Calculated properties

crystal; space group; case; functional; remark; Pd-105 anisotropic hf coupling b (A_parallel = a_iso + 2b) [MHz]
wurtzite GaN; P63mc; Pd_{Ga} center, charge 0, spin 3/2, about C3v symmetry, nucleus: Pd with 4 N at 2.09 Å, part of the defect and with the most spin; PBEsol on HSE06 geometries; "transition-metal guests' couplings missed their lab check; the orbital term is left out, and may be large"; 0.05